Task: estimate the LAK on r²SCAN geometries result for an O atom (bonded to 3 Ga; 2.72 Å from the defect) at an O vacancy (charge +2; the missing O was bonded to 4 Ga; nearest metals Ga at 2.1 Å, Ga at 2.2 Å, Ga at 2.3 Å, Ga at 2.4 Å and Ga at 3.3 Å) in a-Ga$_2$O$_3$ (remark: such values missed their lab check; a learned potential made the glass; the sign means little, as η is near 1).
Answer: C_Q (e²qQ/h) of ¹⁷O -3.84 MHz

Task: estimate the r2SCAN result for a Ga atom (bonded to 5 O; 3.91 Å from the defect) at an O vacancy holding one H (charge +1; as H on metal; the missing O was bonded to 3 In; nearest metals In at 2.0 Å, In at 2.2 Å, In at 2.5 Å, Ga at 3.4 Å and In at 3.4 Å) in non-crystalline In-Ga oxide of metal composition In:Ga = 1:1 (remark: such values missed their lab check; a learned potential made the glass).
Answer: quadrupole interaction constant C_Q of the ⁷¹Ga nucleus 21.3 MHz and EFG asymmetry parameter η 0.72